Calculated properties

[HISS] H interstitial defect in amorphous InGaZnO4, 168-atom sample no. 1, Fermi level at the conduction band minimum, against ½H2 (remark: a learned potential made the glass; the activation energy is too high, to judge by measurements; the highest saddle's energy is only estimated): lowest formation energy plus long-range migration barrier (charge +1) = 0.77 eV
[HSE06 (relaxed in HSE06)] oxygen vacancy in amorphous Ga–Zn–O (Ga:Zn = 1:5), 150-atom sample no. 4, Fermi level at the conduction band minimum, against ½O2 (remark: a learned potential made the glass; not checked against measurements): lowest formation energy plus long-range migration barrier (charge +2) = 4.65 eV
[HSE06 (relaxed in HSE06)] hydrogen interstitial defect in amorphous In-Ga-Zn oxide of metal composition In:Ga:Zn = 1:1:2, 162-atom sample no. 4, Fermi level at the conduction band minimum, against ½H2 (remark: a learned potential made the glass; the activation energy is too high, to judge by measurements): lowest formation energy plus long-range migration barrier (charge +1) = 0.31 eV